r2SCAN+rVV10 predicts that a freestanding sheet of MoReS$_3$Se [Pm, #6] (1 layer) has a density of states N(E) averaged over approximately E$_F$ ± 0.2 eV of 0.526 states/eV per atom.
r2SCAN+rVV10 predicts that a sheet of 4H-PbI2 [P63mc] (3 layers) has an electron affinity (EA) of 3.75 eV.
PBEsol gives ordered Hf$_{0.25}$Zr$_{0.75}$ [P6$_3$/mmc, #194] a mean atomic volume of 22.2 Å³/atom.
LDA gives the point defect Au$_\text{Pt}$ in hafnium iridium platinum silicide Hf$_2$IrPtSi$_2$ [Pmc2$_1$, #26] (1 in 4) a density of states N(E) averaged over approximately E$_F$ ± 0.4 eV of 0.428 states/eV per atom.
MACE-MPA-0 (machine-learned potential) gives CuPt-ordered InGaAs2 [R3m] a mean atomic volume of 26.8 Å³/atom.
PBEsol gives the point defect V$_\text{Mg}^{0}$ (next to 2 Ag and 10 Mg) in magnesium silver antimonide Mg$_{14}$AgSb [P-6m2, #187] (32-atom cell, from the pure elements) (remark: doubtful) a formation energy E$_f$ of 0.66 eV.
PBE+D3 gives a freestanding sheet of beta-gallium(II) sulfide (3 layers) an orientationally averaged effective hole mass (harmonic average) of 5.538 m_e.
PBE gives CuAlSSe [Cc, #9] a CBM effective mass of 0.16 m_e.